Task: estimate the r²SCAN result for La3Ag2Ga (P-3m1).
Answer: Ga 4s orbital occupancy per atom 1.3, barycentre of the filled part of the Ga 4s band referenced to the Fermi energy -5.87 eV, Ga 4p orbital occupancy per atom 2.2 and barycentre of the filled part of the Ga 4p band referenced to the Fermi energy -1.27 eV

Q: What does r2SCAN+rVV10 give for C26H32Cl4N4O2Pt (P-1)?
A: The C 2p orbital occupancy per atom is 2.8, the occupied C 2p band center relative to the valence band maximum is -4.62 eV, the O 2p orbital occupancy per atom is 3.8, the occupied O 2p band center relative to the valence band maximum is -6.22 eV, the Cl 3p orbital occupancy per atom is 5.4 and the occupied Cl 3p band center relative to the valence band maximum is -2.12 eV.

Q: What does r²SCAN give for tetragonal CrIrMn2 (P4/mmm)?
A: The Cr 3d orbital occupancy per atom is 5.0, the barycentre of the filled part of the Cr 3d band referenced to the Fermi energy is -2.66 eV, the Mn 3d orbital occupancy per atom is 5.5, the barycentre of the filled part of the Mn 3d band referenced to the Fermi energy is -3.16 eV, the Ir 5d orbital occupancy per atom is 8.2 and the barycentre of the filled part of the Ir 5d band referenced to the Fermi energy is -3.18 eV.

Q: What does r2SCAN+U give for tetragonal BaCs2F8Np (I-4m2)?
A: The Np 5f orbital occupancy per atom is 3.6, the occupied Np 5f band center relative to the valence band maximum is -0.60 eV, the F 2p orbital occupancy per atom is 5.6 and the occupied F 2p band center relative to the valence band maximum is -2.88 eV.

Task: estimate the r²SCAN result for Pt3In2Sn (Cmcm).
Answer: Sn 5s orbital occupancy per atom 1.5, barycentre of the filled part of the Sn 5s band referenced to the Fermi energy -7.68 eV, Sn 5p orbital occupancy per atom 2.4 and barycentre of the filled part of the Sn 5p band referenced to the Fermi energy -3.84 eV

Task: estimate the r2SCAN+U result for cubic O12PbPu3Tl4 (Im-3m).
Answer: Pb 6p orbital occupancy per atom 0.9, occupied Pb 6p band center relative to the valence band maximum -4.24 eV, Pu 6d orbital occupancy per atom 1.7, occupied Pu 6d band center relative to the valence band maximum -3.99 eV, Pu 5f orbital occupancy per atom 4.7 and occupied Pu 5f band center relative to the valence band maximum -2.03 eV

Task: estimate the r2SCAN+U+rVV10 result for orthorhombic Cl8FeNa5 (Cmmm).
Answer: Fe 3d orbital occupancy per atom 5.7, occupied Fe 3d band center relative to the valence band maximum -5.70 eV, Cl 3p orbital occupancy per atom 5.7 and occupied Cl 3p band center relative to the valence band maximum -1.19 eV

Q: What does r²SCAN give for tetragonal Ni5PSi (P4/mmm)?
A: The Ni 3d orbital occupancy per atom is 8.9, the barycentre of the filled part of the Ni 3d band referenced to the Fermi energy is -2.55 eV, the Si 3p orbital occupancy per atom is 3.1, the barycentre of the filled part of the Si 3p band referenced to the Fermi energy is -5.17 eV, the P 3p orbital occupancy per atom is 3.9 and the barycentre of the filled part of the P 3p band referenced to the Fermi energy is -6.06 eV.

Q: What does r²SCAN give for rhombohedral CaGa4PdRh2 (R-3m)?
A: The Rh 4d orbital occupancy per atom is 8.4, the barycentre of the filled part of the Rh 4d band referenced to the Fermi energy is -2.69 eV, the Pd 4d orbital occupancy per atom is 9.2, the barycentre of the filled part of the Pd 4d band referenced to the Fermi energy is -4.10 eV, the Ga 4s orbital occupancy per atom is 1.2 and the barycentre of the filled part of the Ga 4s band referenced to the Fermi energy is -6.81 eV.

Q: What does r²SCAN give for orthorhombic Ga2N4Sr3 (Pnna)?
A: The Ga 4s orbital occupancy per atom is 0.8, the occupied Ga 4s band center relative to the valence band maximum is -6.89 eV, the Ga 4p orbital occupancy per atom is 1.2, the occupied Ga 4p band center relative to the valence band maximum is -3.74 eV, the N 2p orbital occupancy per atom is 4.5 and the occupied N 2p band center relative to the valence band maximum is -1.52 eV.

Q: What does r²SCAN give for orthorhombic AuGa2Pd6 (Fmmm)?
A: The Ga 4p orbital occupancy per atom is 2.0 and the barycentre of the filled part of the Ga 4p band referenced to the Fermi energy is -4.20 eV.

Task: estimate the r²SCAN result for monoclinic S8V7 (C2).
Answer: V 3d orbital occupancy per atom 3.8, barycentre of the filled part of the V 3d band referenced to the Fermi energy -1.78 eV, S 3p orbital occupancy per atom 4.8 and barycentre of the filled part of the S 3p band referenced to the Fermi energy -4.23 eV

Q: What does r²SCAN give for tetragonal As2Pd4Y (P42/mnm)?
A: The Y 4d orbital occupancy per atom is 2.0, the barycentre of the filled part of the Y 4d band referenced to the Fermi energy is -2.89 eV, the Pd 4d orbital occupancy per atom is 9.2, the barycentre of the filled part of the Pd 4d band referenced to the Fermi energy is -3.22 eV, the As 4s orbital occupancy per atom is 1.6 and the barycentre of the filled part of the As 4s band referenced to the Fermi energy is -12.05 eV.

Task: estimate the r²SCAN result for orthorhombic LaPdYZn (Amm2).
Answer: Pd 4d orbital occupancy per atom 9.3, barycentre of the filled part of the Pd 4d band referenced to the Fermi energy -3.35 eV, Zn 3d orbital occupancy per atom 9.9 and barycentre of the filled part of the Zn 3d band referenced to the Fermi energy -7.35 eV

Task: estimate the r²SCAN result for orthorhombic GaGd4S9Sb (Aea2).
Answer: Gd 5d orbital occupancy per atom 1.8, Gd 4f orbital occupancy per atom 7.1, occupied Gd 4f band center relative to the valence band maximum -4.21 eV, Ga 4s orbital occupancy per atom 0.9, occupied Ga 4s band center relative to the valence band maximum -7.41 eV and Ga 4p orbital occupancy per atom 1.7

Task: estimate the r²SCAN result for monoclinic CoGa3La3 (C2/m).
Answer: La 5d orbital occupancy per atom 2.2, barycentre of the filled part of the La 5d band referenced to the Fermi energy -1.68 eV, La 4f orbital occupancy per atom 0.1, barycentre of the filled part of the La 4f band referenced to the Fermi energy -1.09 eV, Co 3d orbital occupancy per atom 7.7 and barycentre of the filled part of the Co 3d band referenced to the Fermi energy -2.09 eV

Task: estimate the r2SCAN+U result for rhombohedral CrF6Rb (R-3).
Answer: Rb 4p orbital occupancy per atom 6.0, occupied Rb 4p band center relative to the valence band maximum -7.21 eV, Cr 3d orbital occupancy per atom 3.6, occupied Cr 3d band center relative to the valence band maximum -4.45 eV, F 2p orbital occupancy per atom 5.5 and occupied F 2p band center relative to the valence band maximum -2.84 eV

Task: estimate the r2SCAN+rVV10 result for monoclinic HfPu2Rb3S6 (C2/m).
Answer: S 3p orbital occupancy per atom 4.8 and barycentre of the filled part of the S 3p band referenced to the Fermi energy -4.05 eV

Task: estimate the r²SCAN result for orthorhombic Cu4Ga4La3 (Immm).
Answer: La 5d orbital occupancy per atom 2.1, barycentre of the filled part of the La 5d band referenced to the Fermi energy -2.07 eV, La 4f orbital occupancy per atom 0.1, barycentre of the filled part of the La 4f band referenced to the Fermi energy -1.51 eV, Cu 3d orbital occupancy per atom 9.7 and barycentre of the filled part of the Cu 3d band referenced to the Fermi energy -3.12 eV

Task: estimate the r²SCAN result for rhombohedral Ag7O25Sb9 (R3m).
Answer: O 2p orbital occupancy per atom 5.1 and occupied O 2p band center relative to the valence band maximum -3.34 eV

Task: estimate the r²SCAN result for cubic CuTi2W (Fm-3m).
Answer: Ti 3d orbital occupancy per atom 2.9, barycentre of the filled part of the Ti 3d band referenced to the Fermi energy -1.82 eV, W 5d orbital occupancy per atom 5.4, barycentre of the filled part of the W 5d band referenced to the Fermi energy -1.72 eV, Cu 3d orbital occupancy per atom 9.6 and barycentre of the filled part of the Cu 3d band referenced to the Fermi energy -3.57 eV

Q: What does r2SCAN+U give for monoclinic Am2MgO6V (C2/m)?
A: The O 2p orbital occupancy per atom is 4.9 and the occupied O 2p band center relative to the valence band maximum is -4.01 eV.

Q: What does r²SCAN give for cubic C6CoCs2LiN6 (Fm-3m)?
A: The N 2p orbital occupancy per atom is 3.6 and the occupied N 2p band center relative to the valence band maximum is -1.97 eV.

Q: What does r²SCAN give for tetragonal CaCoIn5 (P4/mmm)?
A: The Co 3d orbital occupancy per atom is 8.0, the barycentre of the filled part of the Co 3d band referenced to the Fermi energy is -1.55 eV, the In 5s orbital occupancy per atom is 1.2, the barycentre of the filled part of the In 5s band referenced to the Fermi energy is -5.48 eV, the In 5p orbital occupancy per atom is 2.2 and the barycentre of the filled part of the In 5p band referenced to the Fermi energy is -3.06 eV.

Task: estimate the r²SCAN result for hexagonal AuC3Nb4 (P63/mmc).
Answer: Nb 4d orbital occupancy per atom 4.0, barycentre of the filled part of the Nb 4d band referenced to the Fermi energy -3.77 eV, Au 5d orbital occupancy per atom 9.6, barycentre of the filled part of the Au 5d band referenced to the Fermi energy -4.72 eV, C 2p orbital occupancy per atom 3.2 and barycentre of the filled part of the C 2p band referenced to the Fermi energy -4.55 eV

Q: What does r2SCAN+U give for triclinic CuMn2O24P6Ti3 (P1)?
A: The P 3p orbital occupancy per atom is 1.0, the occupied P 3p band center relative to the valence band maximum is -6.81 eV, the O 2p orbital occupancy per atom is 5.0 and the occupied O 2p band center relative to the valence band maximum is -4.61 eV.

Task: estimate the r2SCAN+rVV10 result for Sr3OTe2 (C2/c).
Answer: O 2p orbital occupancy per atom 5.4, occupied O 2p band center relative to the valence band maximum -1.77 eV, Te 5s orbital occupancy per atom 1.9, occupied Te 5s band center relative to the valence band maximum -9.56 eV, Te 5p orbital occupancy per atom 5.4 and occupied Te 5p band center relative to the valence band maximum -1.13 eV

Task: estimate the r²SCAN result for orthorhombic BaCaPb (Pnma).
Answer: Ba 5p orbital occupancy per atom 6.0, occupied Ba 5p band center relative to the valence band maximum -14.02 eV, Pb 6s orbital occupancy per atom 1.8, occupied Pb 6s band center relative to the valence band maximum -7.75 eV, Pb 6p orbital occupancy per atom 4.5 and occupied Pb 6p band center relative to the valence band maximum -0.87 eV

Task: estimate the r²SCAN result for orthorhombic Ca5Sn2 (Ibam).
Answer: Sn 5s orbital occupancy per atom 1.7, barycentre of the filled part of the Sn 5s band referenced to the Fermi energy -7.34 eV, Sn 5p orbital occupancy per atom 4.4 and barycentre of the filled part of the Sn 5p band referenced to the Fermi energy -1.91 eV

Task: estimate the r²SCAN result for NiCu2Zn (C2/m).
Answer: Ni 3d orbital occupancy per atom 9.0, barycentre of the filled part of the Ni 3d band referenced to the Fermi energy -1.57 eV, Cu 3d orbital occupancy per atom 9.8, barycentre of the filled part of the Cu 3d band referenced to the Fermi energy -3.16 eV, Zn 3d orbital occupancy per atom 10 and barycentre of the filled part of the Zn 3d band referenced to the Fermi energy -7.62 eV

Q: What does r²SCAN give for Ag2Au6Zn (P42/mnm)?
A: The Ag 4d orbital occupancy per atom is 9.9, the barycentre of the filled part of the Ag 4d band referenced to the Fermi energy is -4.76 eV, the Au 5d orbital occupancy per atom is 9.8, the barycentre of the filled part of the Au 5d band referenced to the Fermi energy is -4.44 eV, the Zn 3d orbital occupancy per atom is 10 and the barycentre of the filled part of the Zn 3d band referenced to the Fermi energy is -7.75 eV.

Q: What does r²SCAN give for monoclinic Ac3Cl3O7Si2 (P21)?
A: The O 2p orbital occupancy per atom is 5.0, the occupied O 2p band center relative to the valence band maximum is -2.05 eV, the Cl 3p orbital occupancy per atom is 5.3 and the occupied Cl 3p band center relative to the valence band maximum is -1.37 eV.